Formula, Symmetry, Case, Theory, Remark, Result
Fe4Ge2B, I4/mcm, -, r2SCAN meta-GGA, -, mean surface energy of the equilibrium morphology 1.25 J/m²; area fraction of the dominant facet family in the Wulff shape 59 %; flatness of the Wulff construction 1; elongation of the Wulff shape 1.44; ECS sphericity 0.89; formation energy at a particle size of 5 nm 0.070 eV/atom
W2ReSi, P4/nmm, -, r2SCAN meta-GGA, -, E_f -0.1 eV/atom
Sc3Ni, Pnma, "(031) surface, no spin", r2SCAN meta-GGA, -, surface energy per unit area 1.4 J/m²
GdIn17As6Se36, P1, -, r2SCAN+rVV10, -, crystal density 5.74 g cm⁻³; decomposition energy (negative if stable) 28 meV/atom
LaInSb, C2/m, no spin, r2SCAN+rVV10, -, E_f -1.0 eV/atom
Hf3SbN2, P63/mmc, -, r2SCAN meta-GGA, -, E_f -1.3 eV/atom
Mg3ZnInSbTe4, Cm, -, a search for surface states (r2SCAN), may differ on a face or cut of like energy, semilocal-DFT surface bandgap 1.73 eV
Zn2GaPN4, I-4, (110) surface, r2SCAN meta-GGA, may be polar, surface energy per unit area 2.3 J/m²
Sc2MgN, R-3m, (01-18) surface, r2SCAN meta-GGA, -, surface energy per unit area 1.1 J/m²
Ba8O7(O2), R-3m, -, r2SCAN meta-GGA, -, crystal density 5.81 g cm⁻³; E_coh per atom 5.04 eV/atom
HgCdF4, P4/mmm, -, r2SCAN+rVV10, -, E_f -2.1 eV/atom
Li4NiSn4O12, Pc, -, r2SCAN meta-GGA, -, crystal density 5.48 g cm⁻³; decomposition energy (negative if stable) 66 meV/atom; E_coh per atom 4.57 eV/atom